First-principles data

Within r2SCAN+rVV10, the band of the scissor of CH2 bonded to two C (mixed with the antisymmetric deformation of CH3 bonded to C; one mode per cell) at the reacting site after the step O-H* + Si(nPr)Cl3 → O-Si(nPr)Cl2* + HCl on SiO2 (amorphous, surface OH: 4.1 nm⁻²) (in-plane cell area of 1.5 nm²) (remark: such values missed their lab check in r2SCAN+rVV10; one small patch, and a learned potential made the glass; the product may have lower forms) is found to have a ν̃_harm of 1477 cm^-1.